In2SeS (P-6m2) by r²SCAN+rVV10 => formation energy from the elements -0.69 eV/atom
GaInO3 (P6_3/mmc), -0.8% biaxial strain in the (0001) plane by LDA => electron effective mass 0.21 m_0
B1 SrTe, +2% uniaxial strain along [111], other dimensions held by r²SCAN => elastic strain energy 1.851 meV per atom, longitudinal stress in uniaxial tension (+) or compression (−) 1.122 GPa
orthorhombic NiGe (Pnma), +3% shear strain between [100] and [010] by PBEsol => electronic density of states near the Fermi level (within about 0.2 eV) 0.331 states/eV per atom
SnZn2Li6Ir6Ge (Fmm2) by MS2 (remark: doubtful: it includes the strain energy of another functional's geometry) => formation energy from the elements -0.18 eV/atom
Cd2Zn2SeTe3 (C2) by PBEsol => avg. NN distance at the Zn site (4 neighbors) 2.587 Å
Al2GaInN4 (P-6m2), at 4 GPa by r²SCAN+D3(BJ)-ATM+SOC => electron effective mass 0.20 m_0
TiNbCAl (R3m) by PET-MAD-S 1.6 (machine-learned potential) => mean atomic volume 14.2 Å³/atom
WZrO5 (I4mm), at 6 GPa by LDA => mean atomic volume 18.3 Å³/atom
HfGeO4 (Cmmm) by PBE => reciprocal of the direction-averaged inverse hole effective mass 1.753 m_0
Al4CuRh (P4/mmm), at 6 GPa by PBEsol => a-axis lattice constant 4.155 Å, unit-cell parameter c 5.409 Å, density 4.880 g/cm³, average distance from each atom to its closest neighbor 2.477 Å, minimum first-shell coordination distance d_min of Al 2.476 Å, maximum first-shell bond length around aluminum 2.938 Å
ZrMgY2O6 (P2_1/c) by HSE06@PBE => calculated electronic band gap 5.94 eV